{"formula": "amorphous HfO2 on amorphous InGaZnO4", "case": "Al on Ga's site with added H (charge +1; 6.1 Å into the amorphous InGaZnO4 from the interface; nearest its centre are Al at 1.2 Å, H at 1.2 Å and O at 1.4 Å) in a stack", "xc": "PBEsol on HSE06 geometries", "remark": "atoms' shifts narrowly missed their lab check; one small model of the interface", "initial-state shift in the 3d binding energy of one indium atom caused by the defect centered 3.8 Å away [eV]": 0.41, "initial-state shift in the 1s binding energy of one oxygen atom caused by the defect centered 3.9 Å away [eV]": 0.24, "initial-state shift in the 2p binding energy of one gallium atom caused by the defect centered 3.9 Å away [eV]": 0.16, "initial-state shift in the 2p binding energy of one zinc atom caused by the defect centered 4.1 Å away [eV]": 0.24, "initial-state shift in the 1s binding energy of one oxygen atom caused by the defect centered 4.2 Å away [eV]": 0.12}
{"formula": "Al2O3 on In0.5Ga0.5As(001) (cation-term.)", "case": "As vacancy (charge +1; 1.9 Å into the In0.5Ga0.5As from the interface; nearest its centre are In at 2.3 Å, Ga at 2.6 Å and In at 3.1 Å) in a stack", "xc": "PBEsol on HSE06 geometries", "remark": "atoms' shifts narrowly missed their lab check; one small model of the interface; the alloy is an ordered stand-in", "initial-state shift in the 3d binding energy of one indium atom caused by the defect centered 4.3 Å away [eV]": 0.00, "initial-state shift in the 3d binding energy of one arsenic atom caused by the defect centered 4.3 Å away [eV]": 0.18, "initial-state shift in the 3d binding energy of one arsenic atom caused by the defect centered 4.4 Å away [eV]": 0.14}